## (101) face of alpha-cristobalite SiO2 carrying 4.9 hydroxyls per square nanometre as single silanols, C atom (in C7H9MgO3; bonded to H and 2 C; C-C 1.37 to 1.44 Å) of the adsorbed product of the step O-Mg(EtCp)* + O3 → O-Mg(EtCpO3)* (earlier: Mg(EtCp)2 binds at O-H and loses EtCp as EtCpH), coverage 0.61 × 10¹⁴ cm⁻²
r2SCAN on r2SCAN+rVV10 geometries results
remark: the product may have lower forms
Bader effective charge of carbon in the ground state: -0.18 e
Bader charge on core-ionised C, counting the hole's positive charge: -1.19 e
number of electrons gained by the adsorbate on core-hole formation from Bader analysis, which overestimates the charge transfer: 0.11